Within MACE-MPA-0+D3(BJ) (machine-learned potential), Ag substituting for Ti in 1T-TiS2 (space group P-3m1) (1 in 9) is found to have a substitutional energy of 5.32 eV.
La substituting for Ba (next to 3 O) in Ba6IrO2 (space group C2/m) (1 in 18) was studied in PET-OMat-S (machine-learned potential), where its substitutional energy equals -0.95 eV.
Ruthenium at the tin position (Ru_Sn) in cubic SnBaO3 (space group Pm-3m) (substituted fraction x = 1/8) was studied in DFT (r2SCAN) (remark: doubtful: the run may have ended in a false, metastable or unconverged electronic or spin state), where its substitutional energy equals 2.86 eV.
Indium at the cadmium position (In_Cd) in CdBeGe2As4 (space group I-4) (substituted fraction x = 1/5) was studied in PBEsol+D3(BJ) (remark: doubtful: it includes the strain energy of another functional's geometry), where its substitutional energy equals 0.22 eV.
Within MACE-MPA-0+D3(BJ) (machine-learned potential), thallium at the indium position (Tl_In) in ordered In0.5Ga0.5Se (space group Pmma) (substituted fraction x = 1/8) is found to have a substitutional energy of 0.69 eV.
Rhodium at the nickel position (Rh_Ni) in spinel Ni2GeO4 (substituted fraction x = 1/8) was studied in vdW-DF (remark: doubtful: it includes the strain energy of another functional's geometry), where its substitutional energy equals 1.68 eV.
Antimony at the arsenic position (Sb_As) in NiNbBaAs2 (space group I-4m2) (substituted fraction x = 1/10) was studied in DFT-PBEsol, where its substitutional energy equals 0.90 eV.
Cobalt at the germanium position (Co_Ge) in wurtzite-derived MgGeN2 (substituted fraction x = 1/8) was studied in DFT (r2SCAN), where its substitutional energy equals 3.06 eV.
Within DFT-PBEsol, phosphorus at the nitrogen position (P_N) (next to 6 Hf) in ZrHf3CN2 (space group R3m) (substituted fraction x = 1/8) is found to have a substitutional energy of 2.52 eV.
Within MACE-MPA-0+D3(BJ) (machine-learned potential), magnesium at the aluminum position (Mg_Al) (site 1 of 2) in Al2Ga3N4P (space group Cm) (substituted fraction x = 1/6) is found to have a substitutional energy of 0.79 eV.
Fluorine at the boron position (F_B) in YB6 (space group Pm-3m) (substituted fraction x = 1/24) was studied in DFT (LDA) (remark: doubtful: it includes the strain energy of another functional's geometry), where its substitutional energy equals -0.57 eV.
Selenium at the sulfur position (Se_S) (6-fold site) in Bi3TeS2 (space group P-3m1) (substituted fraction x = 1/12) was studied in MACE-MPA-0+D3(BJ) (machine-learned potential), where its substitutional energy equals 0.09 eV.
Ru substituting for Mn (site 1 of 3) in Li7Mn5O12 (space group P2/m) (1 in 10) was studied in DFT (r2SCAN) (remark: doubtful), where its substitutional energy equals 2.85 eV.
Within BEEF-vdW, Pb substituting for Te (site 3 of 3) in alpha-As2Te3 (space group C2/m) (1 in 18) is found to have a substitutional energy of 0.46 eV.
Gallium at the indium position (Ga_In) (6-fold site) in In3S4 (space group I41/amd) (substituted fraction x = 1/12) was studied in PET-MAD-S 1.6 (machine-learned potential) (remark: doubtful), where its substitutional energy equals -0.48 eV.
Within hybrid DFT (HSE06), phosphorus at the sulfur position (P_S) (site 1 of 3) in AlBa2LiS4 (space group P21/m) (substituted fraction x = 1/16) (remark: doubtful: it includes the strain energy of another functional's geometry) is found to have a substitutional energy of 2.91 eV.
Sodium at the calcium position (Na_Ca) in CuCaF5 (space group C2/c) (substituted fraction x = 1/4) was studied in DFT-PBEsol (remark: not the ground state; doubtful), where its substitutional energy equals 5.84 eV.
Within PBEsol+D3(BJ), tin at the antimony position (Sn_Sb) (site 3 of 4) in Al2In5Sb7 (space group Imm2) (substituted fraction x = 1/14) (remark: doubtful: it includes the strain energy of another functional's geometry) is found to have a substitutional energy of 0.61 eV.
Hafnium at the scandium position (Hf_Sc) in Al3MoSc2 (space group R-3m) (substituted fraction x = 1/16) was studied in r²SCAN+D3(BJ)-ATM, where its substitutional energy equals 0.03 eV.
Within DFT (LDA), chlorine at the selenium position (Cl_Se) (next to 3 Cd and 1 Hg) in Hg3Cd4S5Se2 (space group Cm) (substituted fraction x = 1/6) (remark: doubtful: it includes the strain energy of another functional's geometry) is found to have a substitutional energy of -0.30 eV.
Within r²SCAN+rVV10, Cl substituting for F in MnTiF6 (space group Fm-3m) (1 in 24) (remark: doubtful: the cells may differ in a second way, such as a distortion that only some of them made, so their differences needn't come from the stated change) is found to have a substitutional energy of 1.96 eV.
Antimony at the tellurium position (Sb_Te) (site 1 of 7) in ordered WS0.25Te1.75 (space group P3m1) (substituted fraction x = 1/28) was studied in DFT (LDA) (remark: doubtful: it includes the strain energy of another functional's geometry), where its substitutional energy equals 1.15 eV.
Within hybrid DFT (HSE06), lithium at the magnesium position (Li_Mg) in Au2Mg2Ca (space group I4/mmm) (substituted fraction x = 1/10) is found to have a substitutional energy of 0.03 eV.
Within DFT (r2SCAN), magnesium at the gold position (Mg_Au) in AuLaO3 (space group P21/m) (substituted fraction x = 1/6) is found to have a substitutional energy of -3.18 eV.